r²SCAN gives thortveitite-type cadmium pyroarsenate (C2/m, #12) a theoretical Kane energy of the transition across the least direct gap of 1.34 eV.
optB86b-vdW predicts that ThH2Br2 (Cmcm, #63) has a volume of 22 Å³/atom.